Calculated properties

## second transition state in the aqueous oxidation of the Si-H bond of SiH(GeH3)2-H (a cluster model of SiGe) by H2O2 with HF, 3 further explicit waters, etchant at 1 mol/L, its parts already together, multistep oxidation; at this point: H-O forms, Si-H breaks and O-O breaks
B3LYP-D4/C-PCM results
r(Si–H_leaving): 1.543 Å
unsigned wavenumber of the imaginary mode: 548 cm-1